{"compound": "VNi7Ge2", "space_group": "I4/mmm, #139", "system": "2 GPa", "method": "TASK", "mean density of states in a window of roughly ±0.2 eV centred on E_F [states/eV per atom]": 0.420}
{"compound": "CdAlPS", "space_group": "R3m, #160", "method": "RPA@r2SCAN", "E_form [eV per atom]": -0.84}
{"compound": "ZrTi4Se10", "space_group": "P-3m1, #164", "system": "3 GPa", "method": "optB86b-vdW", "theoretical energy band gap [eV]": 0.00}
{"compound": "Gd3AlO", "space_group": "P-4m2, #115", "system": "1.5 GPa", "method": "DFT (PBEsol)", "relative change in volume ΔV/V_0 [%]": -1.691}
{"compound": "GeSi5", "space_group": "P-3m1, #164", "system": "-1% uniaxial deformation along [0001]", "method": "Tersoff (force field)", "average volume per atom [Å³ per atom]": 20.3}
{"compound": "InSnBi", "space_group": "I4mm, #107", "method": "PET-OMat-S (machine-learned potential)", "elastic tensor component C44 [GPa]": 13.11, "ν_H": 0.435, "longitudinal wave velocity of the polycrystalline aggregate [km/s]": 2.462, "polycrystalline transverse sound velocity [km/s]": 0.832, "Debye temperature Θ_D from the average sound velocity [K]": 91.19}
{"compound": "C4H6Cl10Sn4", "space_group": "P-1, #2", "method": "PET-MAD-S 1.6+D3(BJ) (machine-learned potential)", "E_form [eV per atom]": -0.61}
{"compound": "CdHg4S5", "space_group": "I-4, #82", "method": "r2SCAN meta-GGA", "compression modulus [GPa]": 59}